Computed values

With HSE, we obtain for Mg3SeS2 in Cmcm, No. 63 (carriers: holes) a minimum effective mass of holes over all directions at the HSE06 level of 0.91 mₑ, a m_h* in the heaviest direction (HSE06) of 2.89 mₑ, an assured DOS mass m_d* for holes from HSE06 of 1.32 mₑ, a hole Fermi surface complexity factor (HSE06) of 0.9, an assured hole complexity factor calculated with the HSE06 hybrid functional of 0.9 and a minimum same-k energy spacing between the topmost valence band and the next near the valence band maximum in HSE06 of 0.07 eV.
With HSE06+D3, we obtain for orthorhombic TlI a ΔH_f of -0.68 eV/atom. As measured, it has a formation enthalpy of -123.8 kJ/mol (298 K).